DFT results

RbKCdO2 (I4mm) was studied in vdW-DF-cx (remark: doubtful: it includes the strain energy of another functional's geometry), where its ΔEf equals -1.27 eV atom⁻¹.
Within SevenNet-l3i5 (machine-learned potential), Hf3Zr3N2 (R32) (1 + 1 superlattice) is found to have a ΔEf of -0.99 eV atom⁻¹.
Fe3Co2Ir2Cu (P4mm) (m/n superlattice, m = 1, n = 1) was studied in r²SCAN (remark: doubtful: it includes the strain energy of another functional's geometry), where its ΔEf equals -0.09 eV atom⁻¹.
HfNiCuAl (P-3m1) was studied in GGA-PBEsol, where its ΔEf equals -0.51 eV atom⁻¹.
Within HSE06, Au2MnRhS4 (P2/c) (2 + 2 superlattice) (remark: doubtful: the cell isn't fully relaxed) is found to have a ΔEf of -0.46 eV atom⁻¹.
CuCNSe (R3m) was studied in RPA@r2SCAN, where its ΔEf equals 0.25 eV atom⁻¹.
YNi2Si2 (P4/nmm) was studied in r2SCAN+rVV10, where its ΔEf equals -0.89 eV atom⁻¹.
MgSnSb2 (I-42d) was studied in GGA-PBEsol, where its ΔEf equals -0.10 eV atom⁻¹.